{"compound": "TaVWRe", "space_group": "F-43m", "system": "spin-orbit: if heavy", "method": "Ziman's formula (on r2SCAN's electron-phonon coupling, with PBEsol's spin-orbit correction)", "relative increase in electron-phonon resistivity with temperature at 300 K in r²SCAN (spin-orbit correction included, if any) [% per K]": 0.381}